DFT results

a-InGaZnO<sub>4</sub> obtained at a quenching rate of 270 K ps⁻¹, In atom (neighbours O at 2.09, 2.11, 2.18, 2.20 and 2.31 Å; nearest metal Ga at 2.86 Å; 2.78 Å from the defect) at an O vacancy (charge +1; the missing O was bonded to 2 In, 1 Ga and 1 Zn; nearest metals In at 1.9 Å, Zn at 2.3 Å, In at 2.8 Å, Ga at 3.3 Å and Ga at 3.4 Å) | HSE06 on r²SCAN geometries (remark: not checked against measurements; a learned potential made the glass; it may ionize in a larger cell; this method's Ga and In couplings were 30 to 70% too small in two measured radicals; the isotropic part lacks core polarization; this form is never the stable one in HSE06) | ¹¹⁵In Fermi contact hyperfine coupling 123 MHz | principal value of A(¹¹⁵In) with the smallest magnitude 121 MHz | intermediate-magnitude principal value of the ¹¹⁵In hyperfine tensor 122 MHz | principal ¹¹⁵In hyperfine coupling constant of greatest magnitude 125 MHz
SiMe3(NMe2) adsorbed on bare α-MoO3(010), coverage 0.77 per nm², intact | r²SCAN+rVV10 (remark: the gap nearly closes, so it's sensitive to the cell and method; at best metastable, as a reacted form is lower in r2SCAN+rVV10) | shortest adsorbate-surface N(ads)···O(surf) contact (non-bonded) 2.81 Å | largest change in Si-N bond length on adsorption 0.042 Å | largest change in Si-C bond length on adsorption -0.018 Å
reaction Ni(tmeda)Cl* + Al(CH3)3Cl* → Ni(tmeda)(CH3)Cl* + Al(CH3)2Cl* on Al/Ni-terminated NiAl(110), tmeda: tetramethylethylenediamine | harmonic transition-state theory on r²SCAN+rVV10//rev-vdW-DF2 (remark: the same calculation in rev-vdW-DF2 missed its lab check on barriers; the barrier may be far too high, as the path may not begin at the reactant's lowest pose; only an estimate, as no saddle converged; further bonds break past the saddle) | log10 of the site-normalized forward rate constant in s⁻¹ at unit coverages, 200 °C -12.5 | log10 of the site-normalized forward rate constant in s⁻¹ at unit coverages, 300 °C -8.0 | log10 of the site-normalized forward rate constant in s⁻¹ at unit coverages, 400 °C -4.9
(Ca, Ti)-codoped w-AlN with Ca on 16.7% and Ti on 16.7% of cation sites, (0001) film at -1% biaxial strain, one quasi-random Al32Ca8Ti8N48 cell | r²SCAN+rVV10 | mass density 3.359 g/cm3 | effective polar phonon frequency perpendicular to c 589 cm-1 | effective polar phonon frequency (∥ c) 506 cm-1